First-principles data

## gas-phase reaction SiMe3(OAc) → SiMe3 + OAc
CCSD(T)//PBE0-D3(BJ) results
remark: not checked against measurements; the program warned about an electronic state
bond dissociation enthalpy, ΔH_298: 517.0 kJ mol⁻¹

## elementary step *SiH$_2$F$_2$ → *SiH$_2$F + *F on the Ni/Si-terminated (010) facet of NiSi in the cell setting with b < a < c
harmonic transition-state theory on RPBE//rev-vdW-DF2 results
remark: a bond is so stretched that an adsorbate may be little more than its pieces
base-10 logarithm of the per-site reverse rate constant in s⁻¹ at 300 °C and unit coverages: 1.8

## cubic AlRu (No. 221), zinc atoms randomly occupying ruthenium lattice sites, concentration 24% on the ruthenium sublattice, 11.8 per 100 sites overall
r²SCAN on PBEsol geometries results
N(E$_F$): 0.27 states/(eV atom)

## OH-terminated α-cristobalite SiO$_2$(101) bearing 4.9 single Si–OH groups per square nanometer, C atom (in a molecule with no bond to the surface; bonded to 2 H and 2 C; one of 2 alike) of intact adsorbed (1,3-cyclohexadiene)(methylcyclopentadienyl)iridium, at a coverage of 0.61/nm²
HSE06 ΔSCF on r²SCAN+rVV10 geometries results
remark: its lab check passed, but had no case like this
C 1s binding energy (referenced to the vacuum level of the adsorbate-free surface, calibrated to one measured line): 289.99 eV

## zinc blende GaAs (No. 216), point defect $\mathrm{Rh_{i}}$, lowest-energy configuration for each charge state
HSE06 hybrid DFT results
triply degenerate eigenvalue of the elastic dipole tensor (q = +1, E$_F$ = E$_v$, > 0 for dilatation of the crystal): 4.5 eV

## Si(111) surface with all other sites capped by H, band of the antisymmetric deformation of GeH3 bonded to Si (4 modes per cell) at the reacting site after the step Ge2H6(g) → GeH3* + GeH3* (at two neighbouring top atoms (bare Si and bare Si)), simulation cell of 1.2 nm²
r²SCAN+rVV10 results
remark: not checked against measurements; the product may have lower forms
I$_{IR}$ per cell (E ⊥ surface): 0.3 km/mol

## N dangling bond (backed by three Ga) near the interface of HfO$_2$ on GaN(0001), 1.1 Å into the GaN from interface 2, the N face, (000-1), of GaN against HfO2, total charge 0, reaction: N• + H2 → N-H + H
HISS results
remark: one path at one site in one model; may include a change elsewhere in the stack; not checked against measurements
energy of the separated products relative to the separated reactants: -0.11 eV

## surface reaction TiI4(ads) + SiCl3(ads) → TiI3(ads) + SiCl3I(ads) on Si/Ti-terminated Ti5Si3(0001)
rev-vdW-DF2 results
remark: the program warned about an electronic state; the barrier may be too low, as DFT didn't follow the whole path
breaking Ti-I bond distance at the TS: 3.81 Å
I–Si distance in the transition state, forming bond: 2.65 Å
ν‡ (magnitude of the imaginary frequency, fixed slab): 30 1/cm
net Bader charge of the adsorbate at the transition state: -1.66 e
change in forward activation energy on including zero-point energy: -0.02 eV

## fluorinated monoclinic HfO2(-111), with 18.3 F per nm², then modified (O replaced by 2 F: 2.3 per nm²), recoil ejection of HfF4 from the surface, HfF$_4$ with its shared ligands kicked outward normal to the surface, its Hf bonded to 3 surface F atoms and its F atoms making 2 bonds to surface Hf, Hf 1.52 Å under the uppermost atom, 1.31 nm², 0 K, one run at 10.42 eV recoil
r²SCAN molecular dynamics results
remark: may be off, as the trajectory didn't conserve energy well
kinetic energy of HfF$_4$ along the surface normal at t = 20.04 fs: 8.73 eV
kinetic energy of HfF$_4$ along the surface normal at t = 41.04 fs: 6.26 eV
kinetic energy of HfF$_4$ along the surface normal at t = 65.04 fs: 4.24 eV
kinetic energy of HfF$_4$ along the surface normal at t = 98.04 fs: 2.47 eV
kinetic energy of HfF$_4$ along the surface normal at t = 142.74 fs: 0.73 eV
kinetic energy of HfF$_4$ along the surface normal at t = 211.75 fs: 0.49 eV

## Zn2SnO4 (P4122), interstitial Pd
r²SCAN with HSE06 band edges results
remark: a lower state may be missing; an unsure finite-size correction; such peaks were too low in GaN
E$_{em}$ (radiative e⁻ capture, initial charge +3): 0.79 eV

## aqueous conversion of [Co(CH2N5)(OH)(H2O)4]⁺ (octahedral, singlet, ligand bound by 1 ring N) to [Co(CH3N5)(OH)2(H2O)3]⁺ (octahedral, singlet, ligand bound by 1 ring N, protonated at ring N), balanced by liquid water; ligand, in any protonation state: 5-aminotetrazolate
r²SCAN-D4/SMD//B3LYP-D4 with no outer waters results
remark: not checked against measurements; a structure keeps a stray imaginary mode
standard-state Gibbs free energy change (25 °C): -0.5 kJ mol⁻¹

## adsorbed P(CH$_3$)$_3$ splitting into adsorbed P(CH$_3$)$_2$ and CH$_3$ on θ-CuAl$_2$(101) (Al/Cu-terminated)
optB88-vdW//rev-vdW-DF2 results
remark: not checked against measurements
Δ$_r$E for separately adsorbed species: -0.10 eV